Simulation summary

Formula	Case	Functional	Remark	Result
P42/nmc Hf0.5Zr0.5O2 containing 12.5 cation% La, 6.25 cation% Ge and compensating vacancies on 3.12% of O sites	fully relaxed, single Hf13Zr13La4Ge2O62 SQS	r2SCAN+rVV10	the tetragonal cell is distorted, and is tetragonal only on average; the atoms moved further after the cell was relaxed, which leaves some stress	mean Born effective charge of La 4.26 e; mean Born effective charge of Hf 5.23 e; mean Born effective charge of Zr 5.28 e; mean Born effective charge of Ge 3.91 e; mean Born effective charge of O -2.61 e
tetragonal (P42/nmc) ZrO2 with La on 12.5% of the cation sites and compensating vacancies on 3.12% of the O sites, with the dopants clustered on neighbouring sites	stress-free, Zr28La4O62 cell	r2SCAN+rVV10	the tetragonal cell is distorted, and is tetragonal only on average; the atoms moved further after the cell was relaxed, which leaves some stress	mean Born effective charge of La 4.21 e; mean Born effective charge of Zr 5.39 e; mean Born effective charge of O -2.71 e
polar orthorhombic (Pca21) Hf0.5Zr0.5O2 with La on 12.5% of the cation sites and compensating vacancies on 3.12% of the O sites	(111) film at 0% biaxial strain, one quasi-random Hf14Zr14La4O62 cell	r2SCAN+rVV10	-	mean Born effective charge of La 4.26 e; mean Born effective charge of Hf 5.25 e; mean Born effective charge of Zr 5.24 e; mean Born effective charge of O -2.64 e
La- and Nb-codoped o-ZrO2 (Pca2₁), La at 6.25% and Nb at 6.25% of the cation sublattice	(001) film, εxx = εyy = -2%, single SQS cell (Zr28La2Nb2O64)	r2SCAN+rVV10	-	mean Born effective charge of La 4.39 e; mean Born effective charge of Zr 5.41 e; mean Born effective charge of Nb 6.29 e; mean Born effective charge of O -2.70 e